1. beta1-potassium hexafluorouranate(IV), (10-10) surface, 22.7 Å thick: HISS electron affinity 1.00 eV
2. InGa3PAs3 in #38, Ge-on-Ga substitution (next to 2 As and 2 P), 1/12 substitution: hybrid DFT (HSE06) calculated widest gap near the Fermi level 0.328 eV, calculated gap between filled and empty levels 0.000 eV
3. MgHg4Se5 in #119: DFT (r2SCAN) volume 29.0 Å³/atom
4. Fe13Si2(100) slab in #12, 11.3 Å thick: WC (remark: doubtful: it includes the strain energy of another functional's geometry) surface energy 2.92 J/m2